Computed values

Q: What does r2SCAN give for P trapped at a vacancy of Mo in MoN (Pnma) (P next to 3 N) (remark: not checked against measurements; the small cell strains the interstitial, raising its energy)?
A: The binding energy of interstitial P to the vacancy (positive if they attract, without zero-point energy) is 1.89 eV and the binding energy of interstitial P to the vacancy (positive if they attract, with zero-point energy) is 1.91 eV.

Q: What does RPBE on rescaled r2SCAN geometries give for P trapped at a vacancy of C in WC (P-6m2) (P next to 6 W and 8 C) (remark: not checked against measurements; the small cell strains the interstitial, raising its energy)?
A: The binding energy of interstitial P to the vacancy (positive if they attract, without zero-point energy) is 6.98 eV and the binding energy of interstitial P to the vacancy (positive if they attract, with zero-point energy from r2SCAN) is 6.97 eV.

Task: estimate the r2SCAN+rVV10 on rescaled r2SCAN geometries result for phosphorus trapped by the silicon vacancy in TiSi2 (Cmcm) (energetically most favorable Si site, P adjacent to 2 Si and 6 Ti) (remark: not checked against measurements; the lowest interstitial has a host atom off its site, which may take a high barrier to reach; in the undisturbed crystal it would dissolve less, bind to vacancies more strongly and perhaps move faster).
Answer: binding energy of interstitial P to the vacancy (positive if they attract, without zero-point energy) 5.35 eV and binding energy of interstitial P to the vacancy (positive if they attract, with zero-point energy from r2SCAN) 5.35 eV